{"compound": "CaIn2O4 (calcium indate)", "space_group": "#227", "system": "mobile electrons", "method": "r2SCAN + spin-orbit coupling", "S (300 K, doping 1e+18 cm⁻³) [μV/K]": -347, "S (300 K, doping 1e+19 cm⁻³) [μV/K]": -163, "S (300 K, doping 1e+20 cm⁻³) [μV/K]": -45}
{"compound": "AgHfF5", "space_group": "#71", "system": "p-type carriers", "method": "r2SCAN + spin-orbit coupling", "S (300 K, doping 1e+18 cm⁻³) [μV/K]": 762, "S (300 K, doping 1e+19 cm⁻³) [μV/K]": 564, "S (300 K, doping 1e+20 cm⁻³) [μV/K]": 367, "S (300 K, doping 1e+21 cm⁻³) [μV/K]": 175}
{"compound": "SrCdBi2", "space_group": "#139", "system": "p-type carriers", "method": "r2SCAN + spin-orbit coupling", "remark": "The undoped crystal's own electrons and holes change the coefficient by 10 μV/K or more up to 10²⁰ per cm³ at 300 K, up to 10²¹ at 600 K and up to 10²¹ at 900 K, and the second set's often at heavier doping and lower temperature too. Those values, of which some even have their sign reversed, hang on the overlap, and on giving electrons and holes the same relaxation time. r2SCAN can close a real gap. HSE06 gives these bands no gap", "S (300 K, doping 1e+18 cm⁻³) [μV/K]": -90, "S (300 K, doping 1e+19 cm⁻³) [μV/K]": -90, "S (300 K, doping 1e+20 cm⁻³) [μV/K]": -91, "S (300 K, doping 1e+21 cm⁻³) [μV/K]": 45}
{"compound": "Rb3Au7", "space_group": "#65", "system": "p-type carriers", "method": "r2SCAN + spin-orbit coupling", "remark": "The undoped crystal's own electrons and holes change the coefficient by 10 μV/K or more up to 10²¹ per cm³ at 300 K, up to 10²¹ at 600 K and up to 10²¹ at 900 K, and the second set's often at heavier doping and lower temperature too. Those values, of which some even have their sign reversed, hang on the overlap, and on giving electrons and holes the same relaxation time. r2SCAN can close a real gap. HSE06 gives these bands no gap", "S (300 K, doping 1e+18 cm⁻³) [μV/K]": -2, "S (300 K, doping 1e+19 cm⁻³) [μV/K]": -2, "S (300 K, doping 1e+20 cm⁻³) [μV/K]": -2, "S (300 K, doping 1e+21 cm⁻³) [μV/K]": -2}